Calculated properties

Formula & Case & Theory & Remark & Shift in N 1s binding energy from that of N bonded to 2 C and Si in SiH$_3$(NiPr$_2$) vapor [eV] & Initial-state part of the N 1s shift (relative to N bonded to 2 C and Si in gaseous SiH3(NiPr2)) [eV] & Final-state (screening) part of the N 1s shift (relative to N bonded to 2 C and Si in gaseous SiH3(NiPr2)) [eV] \\
\hline
OH-terminated amorphous SiO$_2$ (4.1 OH nm⁻²) & N atom (in C6H16NSi; bonded to 2 C and Si; accepting an H bond from O) of reacted SiH3(NiPr2) (split into C6H16NSi (on O) and H (on Si)), at a coverage of 0.69/nm² & r2SCAN ΔSCF on r2SCAN+rVV10 geometries & not checked against measurements; one small patch, and a learned potential made the glass; the surface is metastable, as it has a lower form; other products may be lower & 0.66 & 1.47 & -0.81 \\